compound, case, functional, remark, energy of dissociation at 0 K [eV]
the gas-phase dissociation SiMe2(CF3)⁺ → SiMe2⁺ + CF3, -, ωB97M-V//ωB97X-D3(BJ), not checked against measurements, 3.26
the gas-phase dissociation CF2ClBr⁺ → CFClBr⁺ + F, -, ωB97M-V//ωB97X-D3(BJ), not checked against measurements, 1.95
gas-phase dissociation Zn(allyl)Me⁻ → Zn(allyl)⁻ + CH3, -, ωB97M-V//ωB97X-D3(BJ), not checked against measurements; the ion is at best metastable, 1.59
unimolecular decomposition AlHFCl⁻ → H⁻ + AlFCl in vacuum, -, ωB97M-V//ωB97X-D3(BJ), not checked against measurements, 3.51
the gas-phase dissociation GeCl3(NC4H8)⁺ → GeCl2(NC4H8)⁺ + Cl, ligand: pyrrolidino, ωB97M-V//ωB97X-D3(BJ), not checked against measurements, 2.85
gas-phase dissociation PdMe⁺ → Pd + CH3⁺, -, ωB97M-V//ωB97X-D3(BJ), not checked against measurements, 3.56
gas-phase dissociation Ti(NMe2)(OH)3⁻ → Ti(OH)3 + NMe2⁻, -, ωB97M-V//ωB97X-D3(BJ), not checked against measurements, 2.91
the gas-phase dissociation RhMe2⁻ → RhMe + CH3⁻, -, ωB97M-V//ωB97X-D3(BJ), not checked against measurements; a ground state's spin is unsure, 3.10
TeBr₃⁺ → TeBr₂⁺ + Br (gas phase), -, ωB97M-V//ωB97X-D3(BJ), not checked against measurements, 1.97
loss of NC₄H₈ from gas-phase InCl₂(NC₄H₈)⁺ to form InCl₂⁺, ligand: pyrrolidino, ωB97M-V//ωB97X-D3(BJ), not checked against measurements; the ion is at best metastable, 2.69
the gas-phase dissociation Al(SiMe3)Cl2⁺ → AlCl2⁺ + SiMe3, -, ωB97M-V//ωB97X-D3(BJ), not checked against measurements, 2.32
the gas-phase dissociation SiEt(OMe)2⁺ → SiEt(OMe)⁺ + OCH3, -, ωB97M-V//ωB97X-D3(BJ), not checked against measurements, 5.19
the gas-phase dissociation Nb(OH)⁺ → Nb + OH⁺, -, ωB97M-V//ωB97X-D3(BJ), not checked against measurements, 11.21
gas-phase dissociation Ga(acac)2⁻ (rearranged) → Ga(acac) + acac⁻, acac: acetylacetonato, ωB97M-V//ωB97X-D3(BJ), not checked against measurements, 1.04
gas-phase dissociation AlHMe⁻ → AlH⁻ + CH3, -, ωB97M-V//ωB97X-D3(BJ), not checked against measurements, 2.76
"reaction H₂CN⁺(g, rearranged) → CH₂⁺(g) + N(g)", parent molecule: methaniminyl radical, ωB97M-V//ωB97X-D3(BJ), not checked against measurements, 9.39
the gas-phase dissociation 4-CF3C6H4NH2⁺ → C6H6N⁺ (SMILES Nc1cc[c]cc1) + CF3, parent molecule: 4-(trifluoromethyl)aniline, ωB97M-V//ωB97X-D3(BJ), not checked against measurements, 4.45
gas-phase dissociation WOCl4(SMe2)⁻ → WCl4(SMe2)⁻ + O, -, ωB97M-V//ωB97X-D3(BJ), not checked against measurements; far from the other functionals, 6.84
gas-phase dissociation GeH(NMe2)2⁻ → GeH(NMe2)⁻ + NMe2, -, ωB97M-V//ωB97X-D3(BJ), not checked against measurements, 2.67
dissociation of rearranged RuH₂(CO)₂⁺ into RuH(CO)₂ and H⁺ in the gas phase, -, ωB97M-V//ωB97X-D3(BJ), not checked against measurements, 8.40
the gas-phase dissociation SbOCl3⁺ → SbOCl2 + Cl⁺, -, ωB97M-V//ωB97X-D3(BJ), not checked against measurements, 5.41
the gas-phase dissociation CF3CF=CHF⁻ → CHFCFCF2⁻ + F, "parent molecule: (Z)-1,2,3,3,3-pentafluoropropene", ωB97M-V//ωB97X-D3(BJ), not checked against measurements; the ion is twisted about the double bond; the ion is at best metastable, 3.62
the gas-phase dissociation Zr(allyl)Cl3⁻ → Zr(allyl)Cl2⁻ + Cl, -, ωB97M-V//ωB97X-D3(BJ), not checked against measurements, 4.69
the gas-phase dissociation Ir(NH3)⁺ → Ir + NH3⁺, -, ωB97M-V//ωB97X-D3(BJ), not checked against measurements, 4.38